Computed values

CaCoCuGe2 [I-4m2]; HSEsol (remark: doubtful: the run may have ended in a false, metastable or unconverged electronic or spin state); electronic DOS in a window of about ±0.4 eV centered on the Fermi energy 0.306 states/eV per atom; spin polarization near the Fermi level -6.29 %; maximum local spin moment 1.776 μ_B
LaYNi4Ga2 [P-6m2], Zn substituting for Ni (next to 3 Ga, 1 La, 3 Ni and 3 Y), 1 in 16; HSE06; electronic DOS in a window of about ±0.4 eV centered on the Fermi energy 0.454 states/eV per atom
Ba3ScZr2O9 [P-3m1]; LDA; electronic DOS in a window of about ±0.4 eV centered on the Fermi energy 0.588 states/eV per atom
rutile vanadium(IV) oxide [P42/mnm]; MS-B86bl; electronic DOS in a window of about ±0.4 eV centered on the Fermi energy 0.436 states/eV per atom; spin polarization near the Fermi level 99.54 %; maximum local spin moment 1.124 μ_B
Zr3Co2In3 [P31m], neutral In_Co, 24-atom simulation cell; GAM; electronic DOS in a window of about ±0.4 eV centered on the Fermi energy 0.630 states/eV per atom
ScNbCo4 [F-43m], neutral Nb_Sc, 24-atom simulation cell; vdW-DF-cx; electronic DOS in a window of about ±0.4 eV centered on the Fermi energy 1.407 states/eV per atom; spin polarization near the Fermi level -1.76 %; total magnetic moment per cell 0.761 μ_B; maximum local spin moment 0.073 μ_B
La2IrSn8 [Cmmm]; HSE06; electronic DOS in a window of about ±0.4 eV centered on the Fermi energy 0.343 states/eV per atom
beta-molybdenum diboride [R-3m], In_Mo, doped with 12.5% indium; PBEsol; electronic DOS in a window of about ±0.4 eV centered on the Fermi energy 0.234 states/eV per atom